PBEsol run on Si(100)-(2×1), with one NH2 and one H on each dimer, and every NH2 on the same side of the row, band of the Si-N stretch of NH2 bonded to Si (4 modes per cell) at the reacting site before the step N-H* + HfCl4 → N-HfCl3* + HCl, 1.2 nm² cell (remark: not checked against measurements) finished: integrated IR absorption intensity per cell, polarised along the surface normal = 41 km/mol